{"formula": "Ti3Al2MgO10", "sg": "P-1", "xc": "r2SCAN", "net magnetization [μB per atom]": 0.0}
{"formula": "ScCu3Se3", "sg": "R-3", "case": "temperature: 300, bands: hse06, carriers: electrons, doping: 19", "xc": "r2SCAN's bands fitted to HSE06's (with spin-orbit coupling)", "Eg used (HSE06+SOC) [eV]": 1.54}
{"formula": "Zr2CuN3", "sg": "R-3m", "xc": "r2SCAN", "net magnetization [μB per atom]": 0.0}
{"formula": "BaRbSb", "sg": "Pnma", "case": "(210) slab", "xc": "r2SCAN", "surface formation energy [J/m^2]": 0.3}